We ran DFT-HSE06 on a (1 1 0) slab of Ir2PdGa3 (space group P4/mmm, tetragonal) (10.3-Å-thick slab) and found that its vacuum work function is 5.01 eV.

We ran BEEF-vdW on a (10-10) slab of ZrPd2Sb (space group P6_3/mmc, hexagonal) (3.8-Å-thick slab) and found that its vacuum work function is 4.26 eV.